Computed values

At the HSE12s level, α-ferric oxide (R3̄c) (at a pressure of 2.5 GPa) (remark: doubtful: the result may owe much to the strain of another method's geometry) shows a total magnetic moment per atom of 0.40 μB/atom. Measurements on Fe2O3 (α (hematite), R-3c) at ambient pressure find a saturation moment per atom of 0.002 μB (in a saturating field, along perpendicular to [111], weak ferromagnetic moment of canted antiferromagnet). At the PBEsol level, the U-Co-In compound UCo₂In (Fm3̄m) (remark: doubtful) shows a total magnetic moment per atom of 0.17 μB/atom. At the r2SCAN+D3(BJ) level, the copper chromium chloride Cu₂CrCl₆ (R3) (remark: doubtful) shows a total magnetic moment per atom of 0.44 μB/atom. At the v2-sregTM level, the Rh-Ni compound Rh₄Ni₃ (Cm) shows a total magnetic moment per atom of 0.47 μB/atom.